Computed values

[DD-PBE0] substitutional nitrogen impurity (N_O) in amorphous InGaZnO4 prepared by melt quenching at 3 K/ps, O site with Zn–O = 1.99 Å and In–O = 2.03, 2.05 Å before defect formation (remark: a learned potential made the glass; not checked against measurements, and a related check on crystals missed; one site in one model): transition level below conduction band (+1/-1) = 1.37 eV, transition level above valence band (+1/-1) = 2.30 eV